Computed values

Crystal & Space group & System & Method & Remark & Calculated bandgap energy [eV] \\
\hline
PtSn₂TaS₈ & P2/m, monoclinic & (001) in-plane biaxial strain of +0.5% & r²SCAN+rVV10 & - & 0.0 \\
stannite CdCu₂SiTe₄ & I4̄2m, tetragonal & (110) in-plane biaxial strain of +1.2% & HSE06 & doubtful: the k-points may have missed a band edge, or a crossing of bands & 1.2 \\
CoUP₂ & P4/nmm, tetragonal & uniaxial strain ε = +2% along [001] & HSE06 & - & 0.0 \\
ZrUCsTe₅ & Pmma, orthorhombic & shear strain of +0.75% between the [001] and [010] directions & HISS & - & 0.0 \\